{"compound": "pristine monoclinic HfO₂(-111)", "system": "surface Hf atom (bonded to 6 O, and to F of the adsorbate; 1.4 Å below the adsorbate-free surface's top heavy atom) beside intact adsorbed XeF2, 0.76 nm⁻² coverage", "method": "r²SCAN on r²SCAN+rVV10 geometries", "remark": "at best metastable, as a reacted form is lower", "ground-state Bader charge of Hf [e]": 2.65, "net Bader charge of the core-ionized hafnium atom, core-hole charge included [e]": 2.80}